First-principles data

crystal	case	functional	remark	result
hydrolysis of the Si–H bond of the silicon cluster model Si(SiH3)3-H in water	no added explicit waters, c(etchant) = 1 mol dm⁻³, adduct-free direct pathway	ωB97M-V/C-PCM//B3LYP-D4	this method missed its lab check	Gibbs energy barrier at 25 °C (largest rise from the reactants or any minimum reached first) 188.3 kJ/mol; log10 of the Eyring rate per bond in s⁻¹ (25 °C, in pure water) -20.2
aqueous oxidation of the Ge-Ge bond of GeH-Ge at a corner of a ten-atom cage cut from germanium and capped with H, as on a (111) face (a cluster model of germanium) by HO2⁻	explicit solvation by 3 further H2O, 1 mol/L etchant, a pathway other than the lowest identified, oxidation proceeding in one step	PBE0-D3(BJ)/SMD//B3LYP-D4	this method missed its lab check; ωB97M-V's barriers for Ge and SiGe are far above those from measured etch rates	Gibbs energy barrier at 25 °C (largest rise from the reactants or any minimum reached first) 112.1 kJ/mol